Rb2As3 (#69) | r2SCAN + SOC | valence spin splitting 0.00 meV | valence spin splitting coefficient α 0.00 eV Å | conduction spin splitting 0.00 meV | conduction spin splitting coefficient α 0.00 eV Å
La5Bi4Te (#71) | r2SCAN+rVV10 | nearest neighbours (La–Bi) 3.27 Å | nearest neighbours (La–Te) 3.30 Å
La2Pd3CuAs4 (P-4m2) | DFT-r2SCAN | unscreened plasma energy of free electrons 3.56 eV | least unscreened plasma energy over polarisations 2.55 eV | lowest plasmon 14.72 eV | sunlight absorbed by an opaque piece 47 % | daylight through a 10 nm film 29 % | width of hyperbolic range 0.00 eV
BaCa(HPO4)2 (#14) | DFT-r2SCAN | bulk modulus 65 GPa
Y2RhIr (#123) | DFT-r2SCAN | unscreened plasma energy of free electrons 3.72 eV | least unscreened plasma energy over polarisations 3.63 eV | lowest plasmon 10.77 eV | plasmonic quality −ε1/ε2 at 633 nm 0.77 | sunlight absorbed by an opaque piece 37 % | daylight through a 10 nm film 47 %
RbLi2InBr6 (R-3) | r2SCAN+rVV10 | mean Bader charge (Rb) 0.87 e | mean Bader charge (Li) 0.91 e | mean Bader charge (In) 1.55 e | mean Bader charge (Br) -0.71 e
NaPuTe2 (#166) | r2SCAN+rVV10 | formation energy -1.4 eV per atom
La2Os2Cl (#194) | r2SCAN+rVV10 | states at Fermi level with spin-orbit coupling 0.62 per eV per atom | cohesive energy with spin-orbit coupling 6.12 eV/atom
SrPd2GaAs (#129) | DFT-r2SCAN | permittivity at 633 nm (ε1) -8.0 | permittivity at 633 nm (ε2) 7.2
Mn3Sb4(N2H4)2(OH)2S8 (#2) | r2SCAN+rVV10 | gap slope with pressure -158 meV/GPa | computed gap slope with log volume 4.59 eV | computed least direct gap slope with log volume 4.28 eV | log moment slope with log volume 0.04 | hydrostatic bulk modulus 29.0 GPa
HfMn4Al8 (#139) | DFT-r2SCAN | mean Bader charge (Hf) 1.39 e | mean Bader charge (Mn) -1.38 e | mean Bader charge (Al) 0.51 e
Cs4MgCl6 (#167) | r2SCAN+rVV10 | electron mass (in the ab plane) 0.49 m_e | electron mass (along c) 0.46 m_e
C16H22O10Pb2 (#2) | r2SCAN+rVV10 shifted to the HSE06 gap | refractive index at long wavelengths 1.72 | electronic permittivity 2.97 | refractive index at 589 nm 1.76 | birefringence at long wavelengths 0.143 | birefringence at 589 nm 0.157 | Abbe number 30
Tl2BaWF8 (#2) | r2SCAN+U | mean Bader basin volume (Tl) 30.5 Å³ | mean Bader basin volume (Ba) 25.4 Å³ | mean Bader basin volume (W) 11.5 Å³ | mean Bader basin volume (F) 15.4 Å³
Tl2MnBrCl3 (Immm) | DFT-HSE06 | sizes of the largest moments within atomic spheres (Mn) 4.42 μB
K3YBi2S6 (#12) | r2SCAN+rVV10 | electron mass (along a) 0.42 m_e | electron mass (along b) 0.43 m_e | electron mass (normal to the ab plane) 15 m_e